First-principles data

gas-phase reaction SiH(CH3)3 + N2H4 → SiH(CH3)2(NHNH2) + CH4 / transition-state theory with Eckart tunneling on CCSD(T)//ωB97X-D3(BJ) (remark: the same calculation in ωB97M-V missed its lab check on rates) / log10 of the rate constant in cm³ molecule⁻¹ s⁻¹ (100 °C, high-pressure limit): -41.4 / log10 of the rate constant in cm³ molecule⁻¹ s⁻¹ (200 °C, high-pressure limit): -35.7 / log10 of the rate constant in cm³ molecule⁻¹ s⁻¹ (300 °C, high-pressure limit): -31.8 / log10 of the rate constant in cm³ molecule⁻¹ s⁻¹ (400 °C, high-pressure limit): -29.1
interstitial H near the interface of SiO2 on the polar faces of GaN, 4.8 Å into the GaN from interface 2, the N face, (000-1), of GaN against SiO2, bonded to 1 N at charge +1, bonded to 3 Ga at charge -1 / HSE (remark: one site in one model; a metastable level; this method missed its lab check) / vertical level above valence band of GaN (charge 0 to -1): 2.94 eV / relaxation energy after the vertical transition (charge 0 to -1): 1.09 eV / vertical level above valence band of GaN (charge -1 to 0): 0.99 eV / relaxation energy after the vertical transition (charge -1 to 0): 0.86 eV / mass-weighted displacement ΔQ between the charge states (0/-1): 2.2 amu^½ Å